Simulation summary

Calculations on In₂Ga₂Sb₃As in P3m1 with PET-MAD-S 1.6 (machine-learned potential) yield a lowest optical phonon at the zone centre (negative if imaginary) of 32.16 cm⁻¹.